Calculated properties

| compound | case | functional | remark | segregation energy at the most stable site, relative to a substitutional site in bulk NiAl (negative = favorable segregation) [eV] |
|---|---|---|---|---|
| substitutional Ti on the Al site at the Σ3 (112)[1-10] symmetric tilt grain boundary of CsCl-type NiAl | one solute atom per 0.80 nm² | PBEsol | not checked against measurements | -0.05 |